First-principles data

[LAK on r2SCAN geometries] amorphous InGaZnO4 (cooled at 270 K/ps), O atom (bonded to 2 Ga and 1 Zn at 1.84 to 1.92 Å), defect-free, quenched sample 7 (remark: such values missed their lab check; a learned potential made the glass; the sign means little, as η is near 1): C_Q (e²qQ/h) of ¹⁷O = 4.10 MHz